Within r2SCAN+rVV10, the reaction Ge-H* + MoO2Cl2 → Ge-MoO2Cl* + HCl on Si0.5Ge0.5(100) carrying OH on the Si and H on the Ge of each dimer, alternately on either side of the row (1.22 nm² of surface per supercell) (remark: one random arrangement of the alloy; other bonds change too) is found to have a length of the new Mo-Ge bond in the product of 2.63 Å.